CsRbCr2Br6 in P4/mmm by r2SCAN+rVV10 -> formation energy from the elements -1.44 eV/atom
orthorhombic PbBeO2 in #20 by r2SCAN+rVV10 -> mean atomic volume 13.4 Å³ per atom
orthorhombic CdVO3 in #63 by HSE -> computed bandgap energy 3.26 eV
tetragonal ordered Cs0.5Rb1.5Se in #115 by r²SCAN -> mean atomic volume 45.2 Å³ per atom
NaCo3O6 in Cm by r2SCAN+U -> mean atomic volume 11.4 Å³ per atom
hexagonal CsMgBr3 in #194 by r2SCAN+rVV10 -> calculated density 4.15 g/cm^3, formation energy with respect to competing phases -40 meV atom⁻¹, crystal binding energy relative to isolated atoms 3.30 eV/atom
CaTiFe4P4 in Amm2 by r2SCAN+rVV10 -> largest site-resolved magnetic moment 1.86 μ_B, μ_0M_s 0.05 T, absolute spin polarisation at the Fermi level 3 %, min(E_non-FM) − EFM -61.6 meV per magnetic atom
monoclinic Li2ZrBr4Cl2 in #12 by HSE -> computed bandgap energy 3.96 eV
tetragonal SrCrCl4 in #140 by HSE -> HSE06 band gap 4.04 eV
rock-salt MoH by r²SCAN -> formation energy from the elements 0.06 eV/atom
rhombohedral NiCo2TeO6 in #146 by r2SCAN+U -> mean atomic volume 10.7 Å³ per atom
trigonal Ca2MnTe3 in #164, double counting: following, kelvin: 600 by PBEsol+DMFT at 600 K, paramagnetic -> energy gap from paramagnetic DMFT 1.9 eV, largest persistent on-site moment along one axis in the paramagnetic DMFT solution 4.8 μ_B, maximum instantaneous local moment along a single axis (DMFT) 4.85 μ_B
orthorhombic ordered Zr0.5Ti0.5B2 in #55 by r²SCAN -> total magnetic moment per atom 0.00 μB per atom
hexagonal MnZrF6 in #194 by r2SCAN+U -> calculated density 3.09 g/cm^3, formation energy with respect to competing phases 49 meV atom⁻¹; vs experiment: MnZrF6 (phase not stated): density 3.2 g/cm³ (directly measured density)
cubic YMn3Al4O12 in #204 by r²SCAN -> mean atomic volume 9.2 Å³ per atom
triclinic NaAg2F6 in #1 by r²SCAN -> calculated density 4.22 g/cm^3, formation energy with respect to competing phases 78 meV atom⁻¹, crystal binding energy relative to isolated atoms 2.97 eV/atom, total DOS at the Fermi energy 0.29 per eV per atom